First-principles data

formula, method, remark, single-path rate of place exchange between adatom and surface atom at 25 °C [s⁻¹], single-path rate of place exchange between adatom and surface atom at 100 °C [s⁻¹], single-path rate of place exchange between adatom and surface atom at 250 °C [s⁻¹], single-path rate of place exchange between adatom and surface atom at 400 °C [s⁻¹]
single Ru adatom on Cu(100) with 0.25 ML Mo substituted into the top layer, transition-state theory on r²SCAN+rVV10 with PBEsol's prefactor, "not checked against measurements; the added element's arrangement is assumed; the prefactor is assumed, and may be tenfold off", 0.0097, 9.7, 25000, 2e+06
a single Mo adatom on W(110) with Cu in a quarter of its top layer, transition-state theory on RPBE with r²SCAN+rVV10's prefactor, "not checked against measurements; the added element's arrangement is assumed; the prefactor is assumed, and may be tenfold off", 6e-05, 0.13, 800, 100000
isolated Al adatom on Al(111) with in-surface Zn at a concentration of 1/4 ML, transition-state theory on PBEsol with r²SCAN+rVV10's prefactor, "not checked against measurements; the added element's arrangement is assumed; the prefactor is assumed, and may be tenfold off", 2.4e+07, 2.6e+08, 4.1e+09, 1.9e+10
single Co adatom on one pseudomorphic layer of Ag grown on Mo(110), transition-state theory on RPBE with r²SCAN+rVV10's prefactor, "not checked against measurements; the clean slab's structure differs between functionals; the added element's arrangement is assumed; the prefactor is assumed, and may be tenfold off", 16000, 700000, 5.3e+07, 5.8e+08